Within PBEsol, BaBi3 [Pm-3m] (r2SCAN structure) (remark: without dispersion, so weakly bound layers or chains may lie too far apart; the lattice has imaginary phonons at 295 K in one or more functionals) is found to have a vF (Fermi-surface average) of 9.84 ×10⁵ m/s.
P42/nmc tetragonal ZrO2, Ga on 6.25% of cation sites, compensating O vacancies on 1.56% of O sites (clamped to the polar phase's (111) plane at +2% biaxial strain, in its own lowest orientation, one quasi-random Zr30Ga2O63 cell) was studied in r²SCAN (remark: not checked against measurements; the tetragonal cell is distorted, and is tetragonal only on average), where its average high-frequency dielectric constant ε∞ equals 4.94.
Within rev-vdW-DF2, CHOH* → CH* + OH* on Ru(0001) (remark: not checked against measurements) is found to have an energy of reaction with all species adsorbed separately of -1.23 eV.
Within BEEF-vdW on rescaled rev-vdW-DF2 geometries, subsurface interstitial H under the Ir(100) surface (1.7 H atoms/nm², most stable site up to 2.15 Å deep) (remark: the same calculation in rev-vdW-DF2 missed its lab check on pure metals; the real surface reconstructs, unlike this one; reference state: not fully relaxed) is found to have an energy relative to adsorbed H of 1.67 eV.
Within PBE0-D3(BJ)//ωB97X-D3(BJ), the dipolar dissociation (DD) channel e⁻ + HNO3 → [NO3]⁻ + H⁺ + e⁻ (gas phase) (parent molecule: nitric acid) (remark: not checked against measurements) is found to have a thermochemical onset at 0 K of 14.01 eV.
Fe in an interstitial position in 4H-carborundum (4H polytype, charge -2) was studied in r²SCAN, where its on-site spring constant k_min of iron in the most compliant direction equals 22.6 eV/Å², its middle eigenvalue of the on-site force-constant matrix of Fe equals 22.6 eV/Å² and its largest eigenvalue of the on-site force-constant matrix of Fe equals 23.3 eV/Å².
Within r²SCAN+rVV10, the reaction HfCp(NMe2)3 → C11H22HfN3* + H* (by C-H scission; HfCp(NMe2)3 = (cyclopentadienyl)tris(dimethylamido)hafnium) at a full inhibitor layer of hexafluoroacetylacetone (enol) (bound by Hhfac → C5HO2F6* + ½ H2; 2.0 per nm²) on bare W(110) (1.48 nm² cell) (remark: not checked against measurements; a product has no bond to the surface, and might desorb) is found to have an E(adsorbed products) − E(separated reactants) of -1.54 eV.
Ni at the fcc Ag Σ5 (310)[001] symmetric tilt GB (one solute atom per 1.07 nm²) was studied in RPBE (remark: the same calculation in r2SCAN missed its lab check), where its min E_seg vs. substitutional solute in bulk Ag (E_seg < 0: segregation favored) equals -0.26 eV.
Within HSE06 on r²SCAN geometries, an In atom (bonded to 4 O and 2 H; to 5 O without the defect; 1.88 Å from the defect) at an O vacancy holding two H (charge 0; as two H on metals; the missing O was bonded to 4 In; nearest metals In at 2.1 Å, In at 2.2 Å, In at 2.3 Å, In at 2.3 Å and In at 3.4 Å) in a-InGaZnO (In:Ga:Zn = 10:1:1) (remark: such values missed their lab check, which had only other elements; a learned potential made the glass) is found to have a ¹¹⁵In quadrupolar coupling constant C_Q of -138 MHz.
Zr-substituted polar orthorhombic HfO2 (75% of cation sites) with plane-by-plane dopant filling of adjacent cation planes normal to the Pca2_1 c axis (stress-free, Zr24Hf8O64 cell, single domain, axis 1 the long one and 3 along the polarization as counted from fluorite) was studied in r²SCAN (remark: not checked against measurements), where its C11 equals 365 GPa, its C22 equals 396 GPa, its C33 equals 388 GPa, its C23 equals 128 GPa, its C13 equals 105 GPa and its C12 equals 140 GPa.
Within RPBE-D3//r²SCAN+rVV10, GeCl2 adsorbed on hydroxylated α-cristobalite SiO2(101) with 4.9 single Si–OH groups per nm² (coverage 0.61 per nm², intact) (remark: the same calculation in r2SCAN+rVV10 missed its lab check) is found to have an E_slab+ads − E_slab − E_ads,free of -0.70 eV.
Within HSE06 on r²SCAN geometries, an In atom (bonded to 5 O; 2.74 Å from the defect) at an O vacancy holding two H (charge 0; as two H on metals; the missing O was bonded to 3 In and 1 Zn; nearest metals Zn at 1.9 Å, In at 2.1 Å, In at 2.2 Å, In at 2.7 Å and Zn at 3.2 Å) in amorphous In-Zn-O with In:Zn = 1:1 (remark: such values missed their lab check, which had only other elements; a learned potential made the glass) is found to have a ¹¹⁵In quadrupolar coupling constant C_Q of -330 MHz.
Within r²SCAN, an O atom (bonded to 2 In and 1 Ga; to 3 In and 1 Ga without the defect; 3.63 Å from the defect) at interstitial H (charge -1; as a hydroxyl; nearest metals Zn at 2.6 Å, In at 2.8 Å, In at 2.9 Å, In at 3.1 Å and In at 3.1 Å) in a-InGaZnO (In:Ga:Zn = 5:1:3) (remark: not checked against measurements; a learned potential made the glass; metals trap two of the electrons, and in HSE06 such forms are almost never as stable as charge +1; includes a lasting rearrangement of the glass; without the cell's charged background, about 0.2 eV higher per unit of positive charge; with the core hole its sign may differ) is found to have an O 1s XPS binding energy shift (initial-state approximation) referenced to the mean of all O sites in the defect-free film of -1.00 eV and an initial-state O 1s core-level shift (CLS) from the same atom's binding energy in the pristine structure of -0.77 eV.
Within r²SCAN, an extra zinc atom in a borosilicate glass with four B to 15 Si atoms (charge +1, mean over cells' lowest sites) (remark: this method missed its lab check; the glass is a bond-switching model) is found to have a dNN of Zn of 2.19 Å.
gaseous [ZnCl2]2 (name: zinc dichloride dimer) was studied in ωB97M-V without VV10//ωB97X-D3(BJ), where its molecular dipole moment equals 0.08 D.
Within PBE0-D3(BJ)/SMD//B3LYP-D4, the reaction of the F⁻ anion with Hf(OH)3–OHf(OH)3 (model compound for HfO2) that cleaves the Hf–O linkage in water (no further explicit waters, etchant at 1 mol/L, an alternative to the lowest path found, a path on which the metal first binds the new group) (remark: this method missed its lab check; the metal has fewer neighbors than in many solids, so may react far more easily than its film; the metal may hold too few waters; with so few waters the separated reactants lie too high, so the etchant seems too reactive; ωB97M-V's barriers on metals are below measured ones; forms with a further bridge, which can be much lower, were left out) is found to have a maximum Gibbs energy rise from the reactants or any minimum to a later transition state at 25 °C of 103.8 kJ/mol.